First-principles data

ωB97X-D3(BJ) run on the gas-phase oxidative addition IrCp + NH3 → IrH(NH2)Cp finished: Hirshfeld charge on the Ir in the first reactant = 0.05 e, N-H distance (reacting bond in the second reactant) = 1.01 Å, N-H Mayer bond order (reacting bond in the second reactant) = 1.00, Hirshfeld charge on the N in the second reactant = -0.33 e
ωB97X-D3(BJ) run on oxidative addition IrH(CO)3(g) + CH3CH2I(g) → IrH(C2H5)I(CO)3(g) finished: Hirshfeld charge on the Ir in the first reactant = -0.10 e, C-I distance (reacting bond in the second reactant) = 2.13 Å, C-I Mayer bond order (reacting bond in the second reactant) = 1.03, Hirshfeld charge on the C at the reaction site in the second reactant = -0.08 e